crystal & symmetry & functional & formation energy from the elements [eV atom⁻¹] \\
\hline
hexagonal Sc$_4$As$_3$Se & #187 & PBEsol & -1.50 \\
rhombohedral Sc$_2$AsTe & #166 & r²SCAN & -1.51 \\
monoclinic GaFeRh$_2$ & #4 & r²SCAN & -0.37 \\
hexagonal W$_{13}$Ta$_3$Rb$_3$S$_{32}$ & #174 & r²SCAN & -1.07 \\
orthorhombic NiSeS & #31 & r²SCAN+rVV10 & -0.37 \\
orthorhombic Si$_{15}$O$_8$N$_{14}$ & #36 & r²SCAN & -1.82 \\
orthorhombic MoTaTe$_4$ & #51 & r²SCAN+D4 & -0.35 \\
RbTi2(PO4)3 & P213 & r²SCAN & -2.79 \\